Within r2SCAN+rVV10, cubic Co2MnSi(110) grown on NaCl-type KH(110) (remark: this method failed a lab check: work of separation) is found to have a work per unit area to separate the interface into two free surfaces of 1.33 J/m2.
tetragonal AgGaS2(101) grown on antiferroelectric PbZrO3(001) was studied in r2SCAN+rVV10, where its work per unit area to separate the interface into two free surfaces equals 1.14 J/m2, its shortest interatomic distance across the interface equals 1.87 Å and its interface dipole equals 1.90 eV.
Within r2SCAN+rVV10, orthorhombic BaPd(111) grown on C49 HfGe2(001) is found to have a work per unit area to separate the interface into two free surfaces of 1.60 J/m2, a shortest interatomic distance across the interface of 2.43 Å and a contact potential difference Φ(BaPd) − Φ(HfGe2) of -1.71 eV.
chalcopyrite CuAlTe2(110) grown on antifluorite Na2Te(110), lattice match 2 was studied in r2SCAN+rVV10, where its work per unit area to separate the interface into two free surfaces equals 0.406 J/m2, its shortest interatomic distance across the interface equals 2.61 Å and its interface dipole equals 1.04 eV.
body-centered cubic Ta(110) grown on monoclinic Al2O3(100), lattice match 2 was studied in r2SCAN+rVV10 (remark: this method failed a lab check: work of separation), where its work per unit area to separate the interface into two free surfaces equals 0.842 J/m2.
tetragonal Pt2Si(101) grown on orthorhombic Ba2ZnBi2(110) was studied in r2SCAN+rVV10 (remark: this method failed a lab check: work of separation), where its work per unit area to separate the interface into two free surfaces equals 1.17 J/m2.
Within r2SCAN+rVV10, zinc-blende BN(100) grown on cubic ScN(100) is found to have a work per unit area to separate the interface into two free surfaces of 2.28 J/m2, a shortest interatomic distance across the interface of 1.48 Å and an interface dipole of 1.39 eV.
Within r2SCAN+rVV10, Pbcn Mo2C(010) on Pm-3m Fe4N(111) is found to have a work per unit area to separate the interface into two free surfaces of 4.70 J/m2, a shortest interatomic distance across the interface of 2.02 Å and a contact potential difference Φ(Mo2C) − Φ(Fe4N) of -0.342 eV.